DFT results

According to rev-vdW-DF2, the bond scission of adsorbed Ni(PF<sub>3</sub>)<sub>2</sub> that gives Ni(PF<sub>3</sub>)* and PF<sub>3</sub>* on the Al-terminated (10-11) surface of Ni<sub>2</sub>Al<sub>3</sub> has a stretched Ni-P bond length in the TS geometry (bond breaking) of 2.61 Å, an absolute value of the transition-state imaginary frequency, frozen slab of 47 cm^-1, a Bader charge on the adsorbate in the transition state (net) of -2.05 e and a ΔZPE‡ (forward) of -0.03 eV.